Simulation summary

According to hybrid DFT (HSE06), a B_Al-H_i pair in AlN (charge 0, spin 1/2, about Cs symmetry, nucleus: Al with 4 N at 1.87 to 1.93 Å, 3.1 Å from the atom with the most spin, mean of 2 alike) (remark: this charge is never the stable one; the isotropic part lacks core polarization) has a principal ²⁷Al hyperfine value (smallest in size) of 12.2 MHz, a principal ²⁷Al hyperfine value (middle in size) of 12.8 MHz and a principal ²⁷Al hyperfine value (largest in size) of 15.9 MHz.

According to hybrid DFT (HSE06), Hf on Al's site next to La on Al's site in α-Al2O3 (R-3c) (charge 0, spin 1/2, about C3 symmetry, nucleus: Al with 6 O at 1.84 to 2.01 Å, 3.57 Å from the atom with the most spin, mean of 3 alike) (remark: the isotropic part lacks core polarization) has a principal ²⁷Al hyperfine value (smallest in size) of 2.39 MHz, a principal ²⁷Al hyperfine value (middle in size) of 2.47 MHz and a principal ²⁷Al hyperfine value (largest in size) of 3.89 MHz.